Calculated properties

crystal, case, method, remark, stable charge with the Fermi level at the VBM of GaN [e], stable charge with the Fermi level at the CBM of GaN [e]
O vacancy with added F near the interface of SiO2 on the polar faces of GaN, "SiO₂/GaN interface #1 (Ga-polar, (0001)), 0.7 Å on the amorphous SiO₂ side", DFT (r2SCAN), one site in one model; shallow levels aren't counted, 1, 0.00
oxygen vacancy near the Al₂O₃/GaN(0001) interface, "Ga-face (0001) GaN/a-Al₂O₃ interface 1, site 4.8 Å into the Al₂O₃, bonded to 3 Al", HISS, one site in one model; shallow levels aren't counted; a lower structure may be missing, 2, 0.00